Computed values

- surface reaction PtCl2(CO)2* → PtCl(CO)2* + Cl* over PtSi(011), Si-terminated, axes b < a < c, with a preadsorbed Pt density of 17.7 per nm², 1.58 nm² of surface per periodic cell: rev-vdW-DF2 (remark: the surface itself rearranges) Pt-Cl distance in the transition state (breaking bond) 2.90 Å, magnitude of the transition state's imaginary frequency (rigid slab) 69 cm-1, net Bader charge on the adsorbate in the transition state -0.55 e, zero-point correction to the forward barrier -0.01 eV